DFT results

Y3MgIn intermetallic [Cmcm] by DFT-r2SCAN => d ln μ/d ln V of the magnetic moment μ -0.07, bulk modulus 51.3 GPa
TlAlO2 [R32] by r2SCAN + SOC => energy separation of the spin-split valence bands 0.00 meV, spin-orbit-induced spin splitting in the conduction band 94 meV
rubidium potassium osmium fluoride (RbKOsF6) [P312] by DFT-HSE06 => calculated smallest direct band-gap energy E_g,dir 2.29 eV
As2O5 [P212121] by DFT-r2SCAN => 44 component of the elastic stiffness tensor in Voigt notation 74.7 GPa, 55 component of the elastic stiffness tensor in Voigt notation 71.3 GPa, 66 component of the elastic stiffness tensor in Voigt notation 73.5 GPa
GdPb3 [Pm-3m] by DFT-r2SCAN => max. atomic-sphere spin moment m_s 7.18 Bohr magnetons
ScPt2Sn intermetallic [Cmcm] by DFT-r2SCAN => σ_abs/V for a small spherical nanoparticle in water at λ = 400–700 nm 15 μm²/μm³, σ_abs/V for a small spherical nanoparticle in water at λ = 700–1350 nm 5.8 μm²/μm³
BaScMgSn2 intermetallic [I-4m2] by DFT-r2SCAN => σ_abs/V for a small spherical nanoparticle in water at λ = 400–700 nm 14 μm²/μm³, σ_abs/V for a small spherical nanoparticle in water at λ = 700–1350 nm 5.0 μm²/μm³
rubidium potassium plutonium bromide (RbKPuBr6) [Cc] by r2SCAN+U => calculated smallest direct band-gap energy E_g,dir 1.35 eV, bandgap calculated with spin–orbit coupling (SOC) 1.21 eV
Na2YMoO4(PO4) [Ibca] by DFT-r2SCAN => r2SCAN band gap before spin-orbit correction 4.64 eV
LaTiSbO6 [P-31c], 121Sb Mössbauer spectroscopy by DFT-r2SCAN => antimony isomer shift referenced to InSb 8.15 mm/s, e²qQ for Sb -0.73 mm/s, antimony electric field gradient (V_zz) 1.67 ×10²¹ V/m², asymmetry parameter η of the Sb EFG tensor 0.00
westerveldite (FeAs) by DFT-r2SCAN => 44 component of the elastic stiffness tensor in Voigt notation 93.2 GPa, 55 component of the elastic stiffness tensor in Voigt notation 106 GPa, 66 component of the elastic stiffness tensor in Voigt notation 111 GPa
rubidium neptunium fluoride (Rb2NpF6) [P-31m] by r2SCAN+U => Np magnetic moment 2.58 Bohr magnetons
TlAgV2O6 [C2/c] by r2SCAN shifted to the HSE06 gap => energy at which direct absorption first reaches 1 per micrometre 3.61 eV, calculated absorption onset relative to the band gap 0.04 eV, energy at which direct absorption first reaches 10 per micrometre 3.65 eV, α at 589 nm (direct transitions only) 0.00 per μm, ideal solar cell efficiency for a 0.5 μm thick absorber with direct absorption only 0.8 %
yttrium cobalt chromium oxide (Y4CoCr3O12) [P-1] by r2SCAN+U => mean Bader charge on yttrium atoms 2.24 e, mean Bader charge on cobalt atoms 1.53 e, mean Bader charge on chromium atoms 1.85 e, mean Bader charge on oxygen atoms -1.34 e
Cr3MnPt12 intermetallic [P4/mmm] by DFT-r2SCAN => 11 component of the elastic stiffness tensor in Voigt notation 327 GPa, 12 component of the elastic stiffness tensor in Voigt notation 187 GPa, 13 component of the elastic stiffness tensor in Voigt notation 189 GPa, 33 component of the elastic stiffness tensor in Voigt notation 324 GPa, 44 component of the elastic stiffness tensor in Voigt notation 114 GPa, 66 component of the elastic stiffness tensor in Voigt notation 111 GPa
LaPtAu4 [R3m] by DFT-r2SCAN => Drude plasma energy ħΩ_p 4.04 eV, Fermi velocity v_F (rms) 4.70 ×10⁵ m/s, ρ_0 × λ 16.1 ×10⁻¹⁶ Ω m², plasma frequency along the direction where it is lowest 3.36 eV, plasma frequency along the direction where it is highest 4.34 eV, ρ × λ (best axis) 14.4 ×10⁻¹⁶ Ω m²